First-principles data

[optB88-vdW//r2SCAN+rVV10] β-Si3N4(0001) with 6.0 OH and 6.0 NH per nm², reaction O-H* + Ru(chd)(CO)3 → O-Ru(CO)3(chd·H)* (Ru(chd)(CO)3 = tricarbonyl(1,3-cyclohexadiene)ruthenium), 1.50 nm² cell (remark: r2SCAN+rVV10 missed its lab check on barriers; a lower path may exist; the slab has a lower form): activation barrier relative to the adsorbed state = 1.17 eV, transition-state energy referenced to the reactants at infinite separation = 0.40 eV
[RPBE//r2SCAN+rVV10] hydroxylated α-cristobalite SiO₂(101) with 4.9 single silanols per nm², reaction La-O-H* + HfCl4 → La-O-HfCl3* + HCl (next cycle's ligand exchange; following O-H* + LaCp3 → O-La(C5H5)2* + CpH and then O-La(C5H5)2* + H2O → O-La(C5H5)(OH)* + CpH and then O-La(C5H5)(OH)* + H2O → O-La(OH)2* + CpH; the grafted La is bonded to two O and two OH of the surface), surface cell area 1.63 nm² (remark: r2SCAN+rVV10 missed its lab check on barriers; a higher saddle may lie on the way; a lower path may exist; other bonds change too; the reference surface relaxed to a lower form): Ea from the adsorbed state = 1.55 eV, apparent barrier referenced to separated reactants = 0.42 eV, reverse activation energy from the adsorbed products = -0.01 eV, effective energy barrier including the desorption step (largest climb from any state to any later state) = 1.56 eV
[r2SCAN+rVV10] otherwise Br-covered Si(001)-2×1, reaction GeH4(g) → GeH3* + H* (dissociative adsorption) at the two atoms of one dimer (bare Si and bare Si), 2.36 nm² cell (remark: this method missed its lab check on barriers): Ea from the adsorbed state = 0.25 eV, apparent barrier referenced to separated reactants = -0.35 eV, activation energy for the back reaction = 2.14 eV
[rev-vdW-DF2//r2SCAN+rVV10] bare Cu(111) surface, reaction hexyne → C6H9* + H* (by C-H scission; hexyne = 3-hexyne), 0.88 nm² surface unit cell (remark: r2SCAN+rVV10 missed its lab check on barriers): activation barrier relative to the adsorbed state = 1.21 eV, transition-state energy referenced to the reactants at infinite separation = -0.20 eV
[RPBE//r2SCAN+rVV10] Si(001)-2x1:H, reaction Si3H8(g) + H* → Si2H5* + SiH4(g) (exchange with a surface group; the molecule's Si atom gives one of its own H atoms to the leaving group, and takes the surface's) at a surface Ge atom next to Ge, surface cell area 2.36 nm² (remark: not checked against measurements): Ea from the adsorbed state = 1.55 eV, apparent barrier referenced to separated reactants = 2.01 eV, reverse activation energy from the adsorbed products = 1.87 eV, effective energy barrier including the desorption step (largest climb from any state to any later state) = 2.01 eV
[ωB97M-V//r2SCAN+rVV10] (0001) surface of fluorinated α-Al₂O₃, 15.3 F atoms/nm², ligand transfer F* + SiCl2(CH3)2 → Cl* + SiFCl(CH3)2, which hands Cl to a top Al atom (originally bonded to 3 O and 3 F), surface unit cell of 1.37 nm² (remark: r2SCAN+rVV10 missed its lab check on barriers; a surface atom is also pulled from its site): Ea from the adsorbed state = 2.81 eV, energy of the TS referenced to the separated reactants = 2.46 eV, reverse activation energy from the adsorbed products = 1.11 eV
[RPBE//r2SCAN+rVV10] H-covered Ge(100)-(2×1) at 1 ML (one H per dimer atom), reaction Ge-H* + WF6 → Ge-WF5* + HF (ligand exchange on a hydrogen-ended surface), surface cell area 1.28 nm² (remark: not checked against measurements): Ea from the adsorbed state = 1.81 eV, apparent barrier referenced to separated reactants = 2.01 eV, reverse activation energy from the adsorbed products = 0.58 eV, effective energy barrier including the desorption step (largest climb from any state to any later state) = 2.01 eV
[ωB97M-V//r2SCAN+rVV10] amorphous HfO₂ surface with an F coverage of 6.7 nm⁻², etch step *HfF5 + HCl(g) → *HfF5-Cl + H (on 1 O) (HCl splitting its H-Cl bond), at a site where one Hf atom starts bonded to F at 1.89, F at 2.06, F at 2.09, F at 2.15, F at 2.16, O at 1.96 Å, 1.19 nm² cell (remark: not checked against measurements; one patch of a glass that a learned potential made; one site of one small amorphous model; the surface is metastable, as it has a lower form): Ea from the adsorbed state = 0.36 eV, energy of the TS referenced to the separated reactants = 0.01 eV, energy barrier for the back reaction = 0.38 eV, effective barrier, defined as the largest rise from any state to a later state = 0.36 eV
[optB88-vdW//r2SCAN+rVV10] bare TiN(100), reaction InMe3 → C3H8In* + H* (by C-H scission, on the surface's metal atoms; InMe3 = trimethylindium), 1.16 nm² cell (remark: r2SCAN+rVV10 missed its lab check on barriers): activation barrier relative to the adsorbed state = 1.81 eV, transition-state energy referenced to the reactants at infinite separation = 0.54 eV